formula, space group, system, functional, remark, result
(111)-oriented TiN with O on every N site of the next growth layer and H attached to one of every three such O atoms, -, "surface O atom (bonded to 3 Ti, and to Hf of the adsorbate; 0.1 Å above the adsorbate-free surface's top heavy atom) beside intact adsorbed HfF4, adsorbate coverage of 1.08 per nm²", RPBE ΔSCF on r²SCAN+rVV10 geometries, "its lab check passed, but had no case like this; an idealized termination", "core-level O 1s binding energy (from the Fermi level, calibrated to one measured line) 530.71 eV"
amorphous In-Ga-Zn-O (In:Ga:Zn = 10:1:1), -, "In atom (with a share of the trapped electrons; neighbours O at 2.12, 2.15 and 2.16 Å; nearest metal In at 2.87 Å; 1.53 Å from the defect) at an O vacancy (charge 0; the missing O was bonded to 3 In; nearest metals In at 1.5 Å, In at 1.9 Å, In at 2.6 Å, In at 3.0 Å and In at 3.5 Å)", LAK ΔSCF on r²SCAN geometries, not checked against measurements; a learned potential made the glass, core-level In 3d binding-energy shift (relative to its element's mean in the defect-free film) 0.17 eV
non-crystalline In-Ga oxide of metal composition In:Ga = 3:1, -, "O atom (bonded to 3 In at 2.04 Å), undefected host, quenched structure no. 1", r²SCAN with semicore states, such values missed their lab check; a learned potential made the glass, quadrupole coupling C_Q of ¹⁷O 4.74 MHz
La-Au-Al compound LaAuAl, No. 62, "structure optimized with r2SCAN, axes chosen so that a > c > b", HSE06, -, ballistic conductance per area (across the (111) plane) 0.417 ×10¹⁵ S/m²
the gas-phase reaction SnCl3(NiPr2) → SnCl3(NHiPr) + propene, -, -, r²SCAN-D4//PBE0-D3(BJ), not checked against measurements, reaction enthalpy at 298 K 65.1 kJ/mol
surface reaction PO(ads) → O(ads) + P(ads) on Co(0001), -, -, optB88-vdW//rev-vdW-DF2, the same calculation in rev-vdW-DF2 missed its lab check, activation barrier from the adsorbed reactant 0.59 eV
a-Al2O3 with 7.2 F/nm², -, "reaction Al* + 3 F* + 3 H(Me2amd)(g) → Al vacancy + Al(Me2amd)3(g) + 3 HF(g) (Me2amd = N,N'-dimethylacetamidinate) at a top Al atom (originally bonded to 2 O and 2 F), lateral cell area of 1.11 nm²", rev-vdW-DF2//r²SCAN+rVV10, "r2SCAN+rVV10 missed its lab check on which materials etch; one patch of a glass that a learned potential made; the surface is metastable, as it has a lower form", overall reaction energy per atom removed 3.69 eV
Ru(0001) surface with a 1/4 ML p(2×2) oxygen adlayer in hcp hollow sites, -, "C atom (bonded to O and Ru, and to 3 Ru of the surface; one of 3 alike) of intact adsorbed tricarbonyl(2,3-dimethylbutadiene)ruthenium, adsorbate coverage of 0.99 per nm²", RPBE ΔSCF on r²SCAN+rVV10 geometries, "not checked against measurements; at best metastable, as a reacted form is lower", "core-level C 1s binding-energy shift (relative to C bonded to O and Ru in gaseous Ru(dmbd)(CO)3, after adding the adsorbate-free surface's work function) -2.22 eV"
reaction 1/2 [RhCl(PF3)2]2(g) + 1/4 [AlH(CH3)2]2(g) → Rh(s) + 1/2 Al(CH3)Cl2(g) + 2 PF3(g) + 1/2 CH4(g), -, -, rev-vdW-DF2, "this method missed its lab check, putting depositions too far uphill", electronic reaction energy -0.22 eV; reaction free energy with each gas at 1 bar (200 °C) -2.01 eV; reaction free energy with each gas at 1 bar (300 °C) -2.36 eV; reaction free energy with each gas at 1 bar (400 °C) -2.70 eV
Cu(hfac)(cod) adsorbed on Al-terminated θ-CuAl2(001), -, "cod: 1,5-cyclooctadiene, hfac: hexafluoroacetylacetonate", optB88-vdW//rev-vdW-DF2, "the same calculation in rev-vdW-DF2 missed its lab check; a bond is so stretched that an adsorbate may be little more than its pieces; some starts fell apart, so it may be short-lived", "adsorption energy (negative if bound) -3.44 eV; formation energy (against Cu(s), CH4(g), H2O(g), HF(g) and H2(g)) 14.12 eV"
gas-phase reaction Ca(NH2)2 → Ca(NH2) + NH2, -, -, ωB97M-V//PBE0-D3(BJ), not checked against measurements, bond dissociation enthalpy at 298 K 329.1 kJ/mol; Gibbs energy of reaction at 298 K and 1 bar 291 kJ/mol; Gibbs energy of reaction at 500 K and 1 bar 263 kJ/mol; Gibbs energy of reaction at 700 K and 1 bar 237 kJ/mol
Ga_Ta substitutional defect in amorphous Ta2N, -, "sample mean, one value per site", RPBE on r²SCAN geometries, not checked against measurements; a learned potential made the glass; only 1 site gave a value; sites were chosen for an easy hop of the host's atom, binding energy to a neighbouring Ta vacancy (positive if they attract) 0.38 eV; barrier to hop into a neighbouring Ta vacancy 0.41 eV; activation energy of the vacancy hop relative to Ta's own (barrier difference less binding) -0.68 eV
amorphous In-Ga-Zn-O (In:Ga:Zn = 3:1:1), -, "In atom (neighbours O at 2.02, 2.11, 2.19 and 2.19 Å; H at 1.91 Å; nearest metal In at 3.04 Å; 1.91 Å from the defect) at interstitial H (charge -1; as H on metal; nearest metals In at 1.9 Å, In at 1.9 Å, Ga at 2.7 Å, Zn at 3.0 Å and Zn at 3.0 Å)", LAK ΔSCF on r²SCAN geometries, "not checked against measurements; a learned potential made the glass; usually not the lowest form at this charge; includes a lasting rearrangement of the glass; without the cell's charged background, about 0.2 eV higher per unit of positive charge", core-level In 3d binding-energy shift (relative to its element's mean in the defect-free film) 0.03 eV
"initially bare Si(100), with buckled dimers (p(2×2)), after adsorbing 5.1 F per nm²", -, 1.18 nm² cell, r²SCAN+rVV10, -, mean Bader charge before the modification (surface Si bonded to 1 F of the added atoms) -0.02 e; mean Bader charge after the modification (surface Si bonded to 1 F of the added atoms) 0.89 e; mean length of the intact back bonds to Si before the modification (surface Si bonded to 1 F of the added atoms) 2.352 Å; mean length of the intact back bonds to Si after the modification (surface Si bonded to 1 F of the added atoms) 2.376 Å
wurtzite GaN with Nd on 16.7% of the cation sites, -, "stress-free, one quasi-random Ga40Nd8N48 cell", r²SCAN+rVV10, -, mean Born effective charge of Ga (perpendicular to c) 2.70 e; mean Born effective charge of Ga (along c) 2.79 e; mean Born effective charge of Nd (perpendicular to c) 3.48 e; mean Born effective charge of Nd (along c) 3.72 e; mean Born effective charge of N (perpendicular to c) -2.83 e; mean Born effective charge of N (along c) -2.95 e
surface decomposition of MoOBr3* to MoOBr2* + Br* on the Si termination of Mo3Si(110), -, -, optB88-vdW//rev-vdW-DF2, this method puts whole depositions too far uphill, reaction energy (each species adsorbed separately) -0.22 eV